Computed values

Task: estimate the r²SCAN+rVV10 result for the (0001) facet of Na₃Ag₃Bi₂ (space group R3̄m, no. 166).
Answer: E_vac − E_CBM with the slab's XC functional 3.20 eV and ionisation energy IE at the slab's level of DFT 3.56 eV

Task: estimate the r²SCAN result for the (0 0 1) facet of Th₂N₂Te (space group I4/mmm, no. 139).
Answer: E_vac − E_CBM with the slab's XC functional 3.92 eV and ionisation energy IE at the slab's level of DFT 5.97 eV